First-principles data

r2SCAN with HSE06 band edges gives V_Ba in BaKO7Si2Y in P2_1/c (remark: further charges may be stable) an emission width at 300 K (electron capture at charge -1) of 0.77 eV. HSE06 predicts that Se on Cd's site in wurtzite CdSe in P63mc has an emission width at 300 K (electron capture at charge +1) of 0.41 eV.